Simulation summary

Mn2Ta2O9 (P1) was studied in r2SCAN+U, where its D_calc equals 7.13 g/cc and its decomposition energy (negative if stable) equals 33 meV/atom.

LiCo3Rh4 (I4/mmm, no. 139) was studied in r2SCAN, where its D_calc equals 9.69 g/cc, its decomposition energy (negative if stable) equals 25 meV/atom, its cohesive energy equals 4.74 eV/atom and its N(EF) equals 0.68 per eV per atom.

Within r2SCAN+U, Al2VO4(PO4) (P3121, no. 152) is found to have a D_calc of 2.58 g/cc and a decomposition energy (negative if stable) of 21 meV/atom.

NiMnCl6 (R-3, no. 148) was studied in r2SCAN, where its D_calc equals 3.34 g/cc, its decomposition energy (negative if stable) equals 88 meV/atom and its cohesive energy equals 2.96 eV/atom.

Within r2SCAN+U, Fe6O7F (Cm, no. 8) is found to have a D_calc of 5.00 g/cc and a decomposition energy (negative if stable) of 20 meV/atom.

Within r2SCAN, L12-ordered CoPd3 is found to have a D_calc of 11.03 g/cc, a cohesive energy of 4.25 eV/atom and a N(EF) of 0.844 per eV per atom.

Within r2SCAN, Zn2GeSe4 (Fd-3m, no. 227) is found to have a D_calc of 5.62 g/cc, a decomposition energy (negative if stable) of 230 meV/atom, a cohesive energy of 2.81 eV/atom and a N(EF) of 0.20 per eV per atom.

Within r2SCAN, Ce3B2N4 (Immm, no. 71) (NSP calculation) is found to have a D_calc of 7.21 g/cc, a cohesive energy of 6.36 eV/atom and a N(EF) of 0.90 per eV per atom. When Ce3B2N4 (orthorhombic, Immm) is measured, the density is 6.86 g/cm³ (single crystal, calculated from X-ray cell).

Within r2SCAN, CsLaMgTe2S (Cmcm, no. 63) is found to have a D_calc of 4.39 g/cc, a decomposition energy (negative if stable) of 61 meV/atom and a cohesive energy of 3.98 eV/atom.

Within LDA, NiNbSe3 (C2/m) is found to have a D_calc of 6.44 g/cc and a N(EF) of 0.63 per eV per atom.

cubic lithium antimonide was studied in PBE, where its D_calc equals 3.37 g/cc, its decomposition energy (negative if stable) equals -74 meV/atom and its cohesive energy equals 2.52 eV/atom. As measured, it has a density of 3.29 g/cm³ (β).

Th4UC5 (I4/m, no. 87) was studied in r2SCAN, where its D_calc equals 11.03 g/cc, its decomposition energy (negative if stable) equals 4 meV/atom, its cohesive energy equals 7.12 eV/atom and its N(EF) equals 0.42 per eV per atom.

Sc4ZrAlSi4 (Cmcm, no. 63) was studied in PBE, where its D_calc equals 3.66 g/cc, its decomposition energy (negative if stable) equals 53 meV/atom, its cohesive energy equals 5.18 eV/atom and its N(EF) equals 0.66 per eV per atom.

NdTl (P4/mmm) was studied in PBE, where its D_calc equals 9.73 g/cc, its decomposition energy (negative if stable) equals 2 meV/atom and its N(EF) equals 0.70 per eV per atom.

Cr2S (Fm-3m, no. 225) was studied in r2SCAN, where its D_calc equals 4.75 g/cc, its decomposition energy (negative if stable) equals 365 meV/atom, its cohesive energy equals 3.54 eV/atom and its N(EF) equals 0.11 per eV per atom.

Within r2SCAN+U, LiCrB2O5 (P-1, no. 2) is found to have a D_calc of 3.20 g/cc and a decomposition energy (negative if stable) of 92 meV/atom.